With transition-state theory on r2SCAN+rVV10, we obtain for the reaction Ru(PhEt)(Et-chd) → Ru(PhEt)* + Et-chd* (Ru(PhEt)(Et-chd) = (1-ethyl-1,4-cyclohexadiene)(ethylbenzene)ruthenium) at a full inhibitor layer of butanal (bound by butanal → C4H7O* + ½ H2; 5.6 per nm²), less one molecule per cell, on clean TiN(100) surface (1.78 nm² supercell, gas pressure 10 Pa) (remark: not checked against measurements; a structure isn't fully relaxed; from a constrained structure, not a true saddle; the final products' energy is unknown; with estimated vibrations) a log10 of the net rate per site in s⁻¹, ignoring competing reactions (150 °C) of -52.5, a log10 of the net rate per site in s⁻¹, ignoring competing reactions (250 °C) of -42.7 and a log10 of the net rate per site in s⁻¹, ignoring competing reactions (350 °C) of -36.0.